Task: estimate the HSEsol result for a neutral C interstitial (C(i)) in orthorhombic Hf2Ta2C3N (Pmmm) (periodic cell with 32 atoms).
Answer: N(E) within ~0.4 eV of E_F 0.175 states/eV per atom

Task: estimate the vdW-DF2 result for SrCaPd2CuGe3 (P1).
Answer: N(E) within ~0.4 eV of E_F 0.549 states/eV per atom

Task: estimate the GGA-PBEsol result for monoclinic Sn5Ge11 (Cm).
Answer: N(E) within ~0.4 eV of E_F 0.112 states/eV per atom

Q: What does r²SCAN give for orthorhombic Ti3WMo2B4 (Amm2)?
A: The N(E) within ~0.4 eV of E_F is 0.348 states/eV per atom.

Task: estimate the GGA-PBEsol result for monoclinic Ni7PtAl4 (Pm).
Answer: N(E) within ~0.4 eV of E_F 0.588 states/eV per atom and ΔE_mix vs. Pnma Ni2Al and Pnma Pt2Al -4.869 meV atom⁻¹

Q: What does r²SCAN give for Ag substituting for Cu (site 3 of 5) in Pt7Cu5 (P4mm) (10% Ag)?
A: The N(E) within ~0.4 eV of E_F is 0.949 states/eV per atom.

Q: What does r²SCAN give for a neutral Mg monovacancy (V(Mg)) (site 2 of 2) in monoclinic Mg3Hf2TaN6 (C2/m) (periodic cell with 36 atoms)?
A: The N(E) within ~0.4 eV of E_F is 0.093 states/eV per atom.

Task: estimate the HSE06+D3(BJ) result for a neutral Zr vacancy (site 1 of 2) in HfZrSe2Te2 (P3m1) (48-atom cell) (remark: doubtful: the cell, or its vacuum, may be too small for this result).
Answer: N(E) within ~0.4 eV of E_F 0.121 states/eV per atom

Q: What does r²SCAN give for Cd substituting for Ga (Cd(Ga)) (next to 8 Ir and 4 V) in monoclinic VIr4Ga3 (C2/m) (1 in every 12 substituted)?
A: The N(E) within ~0.4 eV of E_F is 0.384 states/eV per atom, the net spin magnetisation per cell is 0.000 Bohr magnetons and the highest spin magnetic moment among all atomic sites is 0.000 Bohr magnetons.

Q: What does BEEF-vdW give for monoclinic Cu2GeSTe2 (Cm)?
A: The N(E) within ~0.4 eV of E_F is 0.318 states/eV per atom.

Q: What does HSE give for tetragonal AgTeCl2F4 (I4/mmm)?
A: The N(E) within ~0.4 eV of E_F is 0.145 states/eV per atom.

Task: estimate the r2SCAN+SOC result for Ga substituting for Ge (Ga(Ge)) in tetragonal BaAg2Ge2 (I4/mmm) (25% Ga-doped).
Answer: N(E) within ~0.4 eV of E_F 0.367 states/eV per atom